Computed values

| compound | symmetry | method | mixing energy relative to CsAu2P and CsAu2As in the Cmcm structure [meV/atom] |
|---|---|---|---|
| orthorhombic Cs2Au4AsP | Amm2, no. 38 | DFT (r2SCAN) | 3.988 |